{"compound": "clean TiN(100)", "system": "reaction Mo(cht)(CO)3 → C10H7MoO3* + H* (by C-H scission, on the surface's metal atoms; Mo(cht)(CO)3 = tricarbonyl(cycloheptatriene)molybdenum) at a full inhibitor layer of acetic acid (bound by AcOH → C2H3O2* + ½ H2; 5.6 per nm²), less one molecule per cell,, surface cell area 1.78 nm²", "method": "r2SCAN+rVV10", "Bader charge of the reacting Ti atom at the transition state [e]": 1.87, "Bader charge of the reacting C atom at the transition state [e]": -0.35, "Bader charge of the reacting H atom at the transition state [e]": -0.19}